Simulation summary

Mo1 Ni1 Ru2 [No. 10] | DFT-PBEsol | formation enthalpy 0.21 eV atom⁻¹
Ba1 Bi1 Fe2 P1 [No. 107] | MACE-MPA-0 (machine-learned potential) (remark: without LO-TO splitting) | ω_max(Γ) 371 1/cm
Ga3In2Sb5 [R3m] | DFT-PBEsol | average volume per atom 31.0 Å^3/atom
Se2 Zr1, sheet | DFT-PBEsol | ionisation energy 5.52 eV
tetragonal SrTiO3 [I4/mcm], +1% uniaxial strain along [001] | DFT-PBEsol | strain averaged over the two transverse directions -0.288 %
Al4 Cr3 Sn6 [No. 40] | DFT-PBE | total magnetic moment per atom 0.00 μ_B/atom
ordered Ba₀.₂₅Ca₀.₇₅O [No. 12] | MACE-MPA-0 (machine-learned potential) | bulk modulus B 82 GPa
ScGa2Al2N5 [P-1] | PET-OMat-S+D3(BJ) (machine-learned potential) | Hill shear modulus 146.6 GPa | isotropic Young's modulus in the Voigt–Reuss–Hill (VRH) scheme 360.1 GPa | highest Γ-point phonon frequency of the simulation cell 708.8 1/cm | E − E(C2/m ordering) -0.587 meV per atom | Hill-averaged Poisson ratio 0.228 | polycrystalline P-wave velocity 8.728 km s⁻¹
Cr4 Ni3 O12 Y1 [No. 204] | DFT (r2SCAN) | total magnetic moment per atom 0.75 μ_B/atom
Hf2 Nb1 O8 Ti1 [No. 35], +4.5% [001]/[100] shear strain | DFT (LDA) | total magnetic moment per atom 0.07 μ_B/atom
Si4 Ta5 Ti1 Zr2 [No. 35] | MACE-MPA-0 (machine-learned potential) | Hill shear modulus 98.11 GPa | isotropic Young's modulus in the Voigt–Reuss–Hill (VRH) scheme 250.1 GPa | Hill-averaged Poisson ratio 0.275 | polycrystalline P-wave velocity 5.554 km s⁻¹ | vt (polycrystal) 3.096 km s⁻¹ | θD^el 400.2 K
Bi1 Cr4 Li1 O8 [No. 119], uniaxially strained by +1.2% along [100] | DFT-PBEsol | largest local spin magnetic moment μ_spin 2.691 Bohr magnetons | elastic strain energy 0.468 meV per atom | uniaxial stress (tension positive) 1.186 GPa